Simulation summary

When vacant O site near the boundary between non-crystalline Al<sub>2</sub>O<sub>3</sub> and non-crystalline InGaZn<sub>4</sub>O<sub>7</sub> (a-InGaZn<sub>4</sub>O<sub>7</sub> side, 3.7 Å from interface 1, local coordination 1 In + 3 Zn) is calculated with HSE06 hybrid DFT (remark: one site in one model; shallow levels aren't counted; a lower structure may be missing), the stable charge with the Fermi level at the VBM of amorphous InGaZn4O7 is 2 e and the stable charge with the Fermi level at the CBM of amorphous InGaZn4O7 is 0.00 e.
We ran r2SCAN meta-GGA on substitutional N on an O site near the amorphous HfO<sub>2</sub>/amorphous InGaZn<sub>4</sub>O<sub>7</sub> interface (depth in a-InGaZn<sub>4</sub>O<sub>7</sub> = 2.7 Å, relative to interface 1) (remark: one site in one model; shallow levels aren't counted; includes a wider rearrangement of the stack) and found that its stable charge with the Fermi level at the VBM of amorphous InGaZn4O7 is 3 e and its stable charge with the Fermi level at the CBM of amorphous InGaZn4O7 is -1 e.